DFT results

cubic spinel CuRh₂O₄, at p = 6 GPa by PW91+U => magnetic moment per atom 0.1 Bohr magnetons per atom